We ran r²SCAN on Na3S8TeY3 (R-3m, no. 166) and found that its formation energy is -1.7 eV per atom.

We ran r²SCAN on RuSc2Zn2 (I4/mmm, no. 139) and found that its formation energy is -0.5 eV per atom.

When Fe2MnSn (I4mm, no. 107) is calculated with r²SCAN, the formation energy is 0.1 eV per atom.

We ran r²SCAN on Hf3Si2Zr (Fmm2, no. 42) and found that its formation energy is -0.8 eV per atom.

We ran r²SCAN on Mn2V6W (C2/m, no. 12) and found that its formation energy is -0.1 eV per atom.

We ran r²SCAN on HfFe4As2 (P42/mnm) and found that its formation energy is -0.3 eV per atom.

When AcAlIrO6 (P312, no. 149) is calculated with r²SCAN, the formation energy is -2.3 eV per atom.

When C15H9NO3 (P21) is calculated with r²SCAN+rVV10, the formation energy is 0.0 eV per atom.

We ran r²SCAN on Cs2F7Pu2 (Cmmm, no. 65) and found that its formation energy is -3.6 eV per atom.

We ran r²SCAN+rVV10 on AlBr6KMg (P-31c, no. 163) and found that its formation energy is -1.6 eV per atom.

We ran r²SCAN+rVV10 on C8H11Cl3CuN4O3 (P-1, no. 2) and found that its formation energy is -0.4 eV per atom.

We ran r²SCAN on Ba5InPt2 (Immm, no. 71) and found that its formation energy is -0.6 eV per atom.